- Al4GeSb2Se in I-42m: DFT-r2SCAN density 3.930 g/cc, average nearest-neighbour interatomic distance 2.527 angstrom, length of lattice vector a 5.963 angstrom, c lattice constant 11.96 angstrom, mean distance between the aluminum site and the 4 closest atoms 2.586 angstrom